Simulation summary

rev-vdW-DF2//r2SCAN+rVV10 run on 2×1-reconstructed Si(100) with each dimer atom terminated by one H, reaction Si-H* + Mn(iPr-amd)2 → Si-Mn(iPr-amd)* + HiPr-amd (ligand exchange on a hydrogen-ended surface; iPr-amd = N,N'-diisopropylacetamidinato), 1.18 nm² simulation cell (remark: not checked against measurements; crowded by its periodic images) finished: activation energy from the adsorbed state = 0.45 eV, saddle-point energy relative to the separated reactants = -0.26 eV, reverse barrier from the adsorbed products = 0.76 eV
HSE06-D3(BJ)//r2SCAN+rVV10 run on NH₂/NH-terminated β-Si₃N₄(0001) (6.0 NH₂ nm⁻², 6.0 NH nm⁻²), reaction N-H* + SiHCl3 → N-SiHCl2* + HCl (first ligand exchange), 1.50 nm² simulation cell (remark: r2SCAN+rVV10 missed its lab check on barriers; a lower path may exist) finished: activation energy from the adsorbed state = 0.32 eV, max(Ej − Ei) over all states i and later states j of the reaction path, including the desorbed state = 0.63 eV
HSE06-D3(BJ)//r2SCAN+rVV10 with a CCSD(T) cluster correction run on (2×1) Si₀.₅Ge₀.₅(100) with one hydrogen atom chemisorbed on each atom of the surface dimers, etch step (*Si)Ge(OH)3 + H2O(g) → *SiH + Ge(OH)4(g) (H2O breaking the last Ge-Si back bond; once the site has reacted with 2 H2O), Ge site with initial Ge-O bond lengths of 1.78, 1.79 and 1.80 Å and Ge-Si of 2.39 Å, cleavage of the 2.39 Å bond, 1.22 nm² surface cell (remark: r2SCAN+rVV10 missed its lab check on barriers; a lower path may exist; one random arrangement of the alloy) finished: activation energy from the adsorbed state = 2.19 eV, relative TS energy (separated reactants = 0) = 1.77 eV
rev-vdW-DF2//r2SCAN+rVV10 run on α-cristobalite SiO₂(101) terminated by 4.9 non-geminal single silanol groups per nm², reaction O-Si(nPr)(OMe)2* + H2O → O-Si(nPr)(OH)(OMe)* + MeOH (co-reactant's ligand exchange; following O-H* + Si(nPr)(OMe)3 → O-Si(nPr)(OMe)2* + MeOH; the grafted Si is bonded to one O of the surface), 1.63 nm² simulation cell (remark: r2SCAN+rVV10 missed its lab check on barriers; a higher saddle may lie on the way) finished: kinetic barrier, largest minimum-to-TS energy rise = 1.32 eV, activation energy of the reverse step, largest rise from a minimum to a saddle = 1.02 eV
rev-vdW-DF2//r2SCAN+rVV10 run on AlN (10-10) facet with one Al–NH₂ bond per top Al and one N–H bond per top N, reaction N-AlMe2* + NH2 → N-AlMe(CH2)* + NH3 (hydrogen abstraction by a radical; following N-H* + AlMe3 → N-AlMe2* + CH4; the grafted Al is bonded to one N and one NH2 of the surface), computational cell spanning 0.93 nm^2 (remark: not checked against measurements) finished: activation energy from the adsorbed state = 0.20 eV
rev-vdW-DF2//r2SCAN+rVV10 run on pristine Al(111) surface, reaction WF6 → WF5* + F* (dissociative adsorption), 1.10 nm² simulation cell (remark: r2SCAN+rVV10 missed its lab check on barriers; a higher saddle may lie on the way; the saddle covers only a later part of the step) finished: activation energy from the adsorbed state = -0.05 eV, saddle-point energy relative to the separated reactants = -1.29 eV, Ea,overall (largest energy increase from any state to a later one) = 0.00 eV
r2SCAN+rVV10 run on a-ZrSiO₄, reaction Si-O + H2 → Si-H + H-O of one molecule with one Si-O bond, at the bond with the most stable TS found (remark: barely checked against measurements; a learned potential made the glass; probably about 0.2 eV too low, to judge by coupled cluster on molecules; the search is unsure in glasses with a metal; the attacked bond doesn't fully break) finished: activation energy relative to the molecule's lowest-energy state next to the bond = 1.36 eV
r2SCAN+rVV10 run on bare monoclinic HfO2(001), etch step SF6(g) → 2 F (each on 2 Hf) + SF4 (on 1 O), with the surface's O-Hf formed, and Hf-O parted (SF6 breaking its S-F bond), 1.06 nm² cell (remark: not checked against measurements; the surface is metastable, as it has a lower form) finished: activation energy from the adsorbed state = 1.09 eV, transition-state energy vs. reactants at infinite separation = 0.64 eV, reverse activation energy = 4.30 eV, Ea,overall (largest rise from any state to a later one) = 1.09 eV